At the HSE06 on r2SCAN geometries level, V on Si's site at the C core of the 30° Shockley partial in SiC (space group F-43m) (Burgers vector 1/6⟨112⟩, line along ⟨110⟩, glide plane (111), core structure: glide set, with its core atoms paired along the line, one defect per 12.3 Å of line) (remark: the same calculation in r2SCAN missed its lab check in Si) shows a dislocation binding energy with the Fermi level at the middle of the band gap, positive if attractive, defect charge +1 in the bulk and 0 at the dislocation core of 0.72 eV, a binding energy to the dislocation in charge state +1 (positive = attractive) of 0.40 eV and a binding energy to the dislocation in charge state 0 (positive = attractive) of 0.77 eV.
According to HSE06 on r2SCAN geometries, argon interstitial at the 90° Shockley partial in Si (space group Fd-3m, cubic) (Burgers vector 1/6⟨112⟩, line along ⟨110⟩, glide plane (111), core structure: glide set, with the single-period reconstruction, one defect per 15.4 Å of line) (remark: the same calculation in r2SCAN missed its lab check; the clean core has a lower form, which was corrected for) has a binding energy to the dislocation in charge state 0 (positive = attractive) of 2.94 eV.
At the r2SCAN level, V_As at the As core of the vacancy-type Frank partial in GaAs (space group F-43m, cubic) ((111) stacking fault bounded by a 1/3⟨111⟩ partial running along ⟨110⟩, minimum-energy core found, linear defect density 1 per 16.0 Å) (remark: this method missed its lab check in Si; includes the potential of a charged line, which depends on the cell; may include the metastable core's own relaxation) shows a defect–dislocation interaction energy, attraction counted as positive, Fermi energy 0.09 eV above the valence band edge of 2.93 eV and a defect–dislocation interaction energy, attraction counted as positive, Fermi energy 0.85 eV above the valence band edge of 2.79 eV.